| Formula | Space group | Functional | Nearest neighbours (Co–Te) [Å] | Nearest neighbours (Ag–Te) [Å] |
|---|---|---|---|---|
| AgCoTe4 | C2/m | r2SCAN+rVV10 | 2.51 | 2.75 |